Computed values

[r2SCAN meta-GGA] diffusion of the pair of substitutional Ru and a vacancy on Rh sites along the Σ3 (112)[11̄0] symmetric tilt grain boundary in CsCl-type RhAl (remark: not checked against measurements): energy change on moving the defect from bulk RhAl to the boundary (negative if energetically favourable) = -0.07 eV